Calculated properties

* polar orthorhombic (Pca21) Hf₀.₅Zr₀.₅O₂, coherent with the (011) plane of the polar phase at +3% biaxial strain, in its own most stable orientation, one SQS supercell (Hf₁₆Zr₁₆O₆₄): r2SCAN (remark: not checked against measurements) shortest edge of the pseudocubic cell 5.067 Å, middle edge of the pseudocubic cell 5.114 Å, longest edge of the pseudocubic cell 5.425 Å
* aqueous oxidation of the Si-H bond of Si-H at a corner of a ten-atom cage cut from silicon and capped with H, as on a (111) face (a cluster model of silicon) by H2O2, 3 additional H2O treated explicitly, etchant at 1 mol dm⁻³, oxidation in one elementary step as an alternative to the lowest route found: ωB97M-V/C-PCM//B3LYP-D4 (remark: this method missed its lab check) Gibbs energy barrier at 25 °C (largest rise from the reactants or any minimum reached first) 160.4 kJ/mol
* clean Si(001)-2×1 with rebonded SB steps, reaction NH3(g) → NH2* + H* (dissociative adsorption) at the two atoms of the upper terrace's last dimer (bare Si and bare Si), 4.73 nm² cell: transition-state theory on HSE06-D3(BJ)//r2SCAN+rVV10 (remark: r2SCAN+rVV10 missed its lab check on barriers; the steps were kept buckled, though a level form with spins is lower in some methods) log10 of the rate of crossing the barrier in s⁻¹ (from the gas at 1 Torr, per free site, 800 °C) 4.6, log10 of the rate of crossing the barrier in s⁻¹ (from the gas at 1 Torr, per free site, 1000 °C) 4.4, log10 of the rate constant of crossing the barrier in s⁻¹ (from the adsorbed state, 400 °C) 5.2, log10 of the rate constant of crossing the barrier in s⁻¹ (from the adsorbed state, 600 °C) 6.9, log10 of the rate constant of crossing the barrier in s⁻¹ (from the adsorbed state, 800 °C) 8.0, log10 of the rate constant of crossing the barrier in s⁻¹ (from the adsorbed state, 1000 °C) 8.7
* pseudomorphic Si₀.₅Ge₀.₅ layer on the Si(001) substrate, Si atom (bonded to 2 Si at 2.34 to 2.42 Å and 1 Ge at 2.42 Å; 2.0 Å from the defect's centre; 6.4 Å into the Si0.5Ge0.5 from the interface) at a Si vacancy (charge -2; 7.7 Å into the Si0.5Ge0.5 from the interface) in a stack: PBEsol ΔSCF on HSE06 geometries (remark: atoms' shifts narrowly missed their lab check; one small model of the interface; not converged with the cell's size; the frozen core made Si's shifts 12% too large in test molecules) core-level Si 2p binding-energy shift (relative to the mean line inside the Si0.5Ge0.5 without the defect) -0.82 eV, initial-state part of the Si 2p shift (relative to the mean line inside the Si0.5Ge0.5 without the defect) -0.45 eV, final-state (screening) part of the Si 2p shift (relative to the mean line inside the Si0.5Ge0.5 without the defect) -0.37 eV
* CH₃N(CH₂)CH₂CH₂N(CH₃)CH₃* dissociation to CH₃N(CH₃)CH₂CH₂N(CH₂)CH₂* + H* on the CoSi₂(110) surface exposing both Co and Si: harmonic transition-state theory on optB88-vdW//rev-vdW-DF2 (remark: the same calculation in rev-vdW-DF2 missed its lab check on barriers; the barrier may be too low, as DFT didn't follow the whole path) log10 of the forward rate constant in s⁻¹ (200 °C) 1.7, log10 of the forward rate constant in s⁻¹ (300 °C) 3.6, log10 of the forward rate constant in s⁻¹ (400 °C) 5.0, log10 of the backward rate constant in s⁻¹ (300 °C, per site at unit coverages) 5.4
* P_i in amorphous Ir₄₅Ta₅₅, largest-void insertion with ionic relaxation, mean of the per-site values: r2SCAN (remark: a learned potential made the glass) Bader charge of P (at the easiest hop's saddle) -1.01 e, Bader volume of P (at the easiest hop's saddle) 15.6 Å³, magnetic moment of P (at the easiest hop's saddle) 0 μB, distance from P to its nearest atom (at the easiest hop's saddle) 2.29 Å
* Mg solute at the Σ7(321)[1̄11] STGB of fcc Ir, solute coverage of one atom per 0.83 nm²: PBEsol (remark: the same calculation in r2SCAN missed its lab check) segregation energy from a substitutional site in bulk Ir (negative if bound) (most stable site) -0.19 eV
* amorphous multicomponent oxide with In, Ga and Zn cations in a mole ratio of 1:4:1, O atom (bonded to 1 Ga and 2 Zn; 3.02 Å from the defect) at an O vacancy (charge +2; the missing O was bonded to 1 In, 1 Ga and 1 Zn; nearest metals Ga at 2.4 Å, Zn at 2.6 Å, In at 2.6 Å, Ga at 2.8 Å and Ga at 2.9 Å): LAK on r2SCAN geometries (remark: such values missed their lab check; a learned potential made the glass; the sign means little, as η is near 1) quadrupole coupling C_Q of ¹⁷O -4.39 MHz
* Ru impurity at the coincidence-matched Rh(111)/bilayer-graphene heterointerface, lowest-energy site, 1 solute per 0.81 nm², 13:16 surface-cell match, 13.9° rotation, graphene strained -1.6% and -1.6%: r2SCAN+rVV10 (remark: an idealized interface, with no sites tried inside the graphene) shortest Ru-Rh distance from the solute 2.61 Å, Bader charge of the Ru solute 0.30 e, Hirshfeld magnetic moment of the Ru solute 0.00 μB, Voronoi volume of the Ru solute 13.2 Å³
* clean AlN(10-10), reaction NH3(g) → NH2* + H* (dissociative adsorption; NH2 goes to the Al atom and H to the N atom) at two top atoms that face each other across a trough (bare Al and bare N), 1.23 nm² cell: r2SCAN+rVV10 (remark: this method missed its lab check on barriers) activation barrier (from the adsorbed state) 0.14 eV, transition-state energy (relative to the separated reactants) -1.81 eV, reverse barrier 0.28 eV
* gaseous InF3(OMe2), name: (dimethyl ether)trifluoroindium: binary-encounter-Bethe (BEB) theory on G0W0 levels//ωB97X-D3(BJ) (remark: not checked against measurements) electron-impact ionization rate coefficient (Maxwellian electrons, kT = 2 eV) 8.1e-17 m³/s, electron-impact ionization rate coefficient (Maxwellian electrons, kT = 3 eV) 1.1e-15 m³/s, electron-impact ionization rate coefficient (Maxwellian electrons, kT = 5 eV) 1e-14 m³/s, electron-impact ionization rate coefficient (Maxwellian electrons, kT = 10 eV) 7.2e-14 m³/s
* amorphous In-Ga-Zn oxide (In:Ga:Zn = 4:1:1), O atom (bonded to 3 In; 2.88 Å from the defect) at interstitial H (charge +1; as a hydroxyl; nearest metals In at 2.5 Å, Zn at 2.5 Å, In at 2.6 Å, In at 2.8 Å and In at 3.0 Å): HSE06 on r2SCAN geometries (remark: such values missed their lab check; a learned potential made the glass) quadrupole coupling C_Q of ¹⁷O 5.92 MHz